DFT (r2SCAN) run on Ag2Zn2TeO6 (C2/m, No. 12) (remark: without LO-TO splitting) finished: top zone-centre optical mode = 667 cm^-1
HISS run on RbFeSe2 (I-4m2, No. 119) (remark: not the ground state; doubtful: the cell isn't fully relaxed) finished: calculated energy gap = 1.17 eV
DFT (PBEsol) run on B2NAs (P-4m2, No. 115), -1.6% uniaxial strain along [001] finished: frequency of the lowest Γ-point optical mode (negative values denote imaginary frequencies) = 301.9 cm^-1
r2SCAN+D3(BJ)-ATM run on RbMgInBr6 (P312, No. 149) finished: CBM effective mass = 0.66 m_0
evGW0@PBEsol run on K3Ta2AsO9 (P-3m1, No. 164) finished: calculated smallest direct gap = 4.893 eV
PET-OMAD-S (machine-learned potential) run on Cs3TaO2S2 (Imm2, No. 44) (remark: doubtful: it relaxed to a cell whose proportions differ from the given one's by over 8%) finished: volume = 36.3 Å³/atom
SCAN+rVV10 run on Cr2MoRu (R-3m) (remark: doubtful: it includes the strain energy of another functional's geometry) finished: ΔH_f = 0.26 eV atom⁻¹
rSCAN run on Y4NS3 (Cmmm, No. 65) finished: ΔH_f = -2.19 eV atom⁻¹
DFT (PBEsol) run on ordered Zn0.5Hg0.5BiAs (Pm, No. 6) (remark: without LO-TO splitting) finished: top zone-centre optical mode = 160 cm^-1
PET-MAD-S 1.6+D3(BJ) (machine-learned potential) run on O1-NiO2 (P-3m1, No. 164) finished: average lattice thermal conductivity at 300 K = 236.8 W/(m K), κ_ph(300 K) perpendicular to the c axis = 351.4 W/(m K), lattice contribution to the c-axis thermal conductivity at 300 K = 7.561 W/(m K), average lattice thermal conductivity of the isotopically pure crystal at 300 K = 282.1 W/(m K)
DFT (r2SCAN) run on CaS2 (C2/c, No. 15) finished: calculated density = 2.583 g/cc, average nearest-neighbor distance = 2.370 angstrom, unit cell dimension a = 8.841 angstrom, unit-cell parameter b = 4.347 angstrom, c lattice constant = 8.016 angstrom, β (conventional cell) = 119.5 °
PET-OMat-S (machine-learned potential) run on MgPtPd2 (P4/mmm, No. 123) finished: volume = 15.6 Å³/atom
hybrid DFT (HSE06) run on ordered Na0.5Li1.5BF5 (C2/m, No. 12), -0.5% biaxial strain in the (001) plane (remark: doubtful: two programs disagree under PBEsol) finished: c lattice constant = 5.604 angstrom
r2SCAN+D4 run on Ba2NF (R-3m), at 8 GPa (remark: doubtful) finished: ε(0) = 64.0
DFT (PBEsol) run on NaH2SI (Pmma, No. 51) finished: calculated smallest direct gap = 3.773 eV
BEEF-vdW run on Pt2S3Te (P3m1), +3% biaxial strain in the (0001) plane, other dimensions held (remark: doubtful: it relaxed to a cell whose proportions differ from the given one's by over 8%) finished: strain energy E_s = 19.55 meV per atom, average in-plane stress (tensile positive) = 4.376 GPa
DFT (PBEsol) run on ordered Sr0.5Ba0.5Se0.5Te0.5 (R3m, No. 160) finished: Debye characteristic temperature from elastic data = 210.6 K
PET-OMat-S (machine-learned potential) run on ordered K2NaP0.5Sb0.5 (P-6m2, No. 187) finished: modulus of rigidity (Hill average) = 8.69 GPa, Hill-averaged Young's modulus = 21.76 GPa, elastic stiffness constant C11 = 28.48 GPa, elastic stiffness constant C12 = 11.29 GPa, elastic stiffness constant C13 = 7.13 GPa, elastic stiffness constant C33 = 24.62 GPa
SOGGA run on Cd2Zn2SeTe3 (Cm) finished: calculated energy gap = 0.50 eV
r2SCAN+SOC run on Ti3Pt2Si (P4/mmm, No. 123) finished: volume = 14.9 Å³/atom
RPA@PBEsol run on Mo2NiGa (F-43m, No. 216) (remark: doubtful: it includes the strain energy of another functional's geometry) finished: ΔH_f = 0.07 eV atom⁻¹
MACE-MPA-0 (machine-learned potential) run on Gd2MnCo2 (Immm) finished: volume = 18.6 Å³/atom
hybrid DFT (HSE06) run on Y2MgAl (P4/mmm, No. 123), on the lattice of Y2ZnAl finished: DOS near E_F (about ±0.2 eV) = 0.447 states/eV per atom, average v_F = 4.089 10⁵ m/s
r2SCAN+rVV10 run on ZrTiNbPd (Cmm2, No. 35) finished: DOS near E_F (about ±0.4 eV) = 0.903 states/eV per atom
vdW-DF-cx run on Li3Lu3ZnAg2 (P-6, No. 174) finished: calculated energy gap = 0.00 eV
WC run on Au3AgCu2 (P4/mmm, No. 123) finished: DOS near E_F (about ±0.2 eV) = 0.300 states/eV per atom
DFT (PBEsol) run on Sr2Ni2InSn5 (Amm2, No. 38) finished: volume = 23.9 Å³/atom
PET-OMat-S (machine-learned potential) run on Pt3Sn2Pb (R32, No. 155) finished: ΔH_f = -0.46 eV atom⁻¹
PBEsol+D3 run on AgAuAl2O4 (P-6m2, No. 187), +2% uniaxial strain along [0001] finished: strain energy E_s = 6.425 meV per atom, σ (uniaxial, tension positive) = 9.338 GPa
GW (G0W0@r2SCAN) run on CdGaAsSe (R3m, No. 160), on the lattice of CdGaAsS finished: calculated smallest direct gap = 1.587 eV
MACE-MPA-0 (machine-learned potential) run on La2ZrInO (P4/mmm, No. 123) finished: frequency of the lowest Γ-point optical mode (negative values denote imaginary frequencies) = 53.31 cm^-1
BEEF-vdW run on VPd5 (Cmmm, No. 65) finished: DOS near E_F (about ±0.2 eV) = 1.095 states/eV per atom, spin polarization P close to the Fermi level = 45.49 %, maximum spin magnetic moment on a single atom = 1.102 μB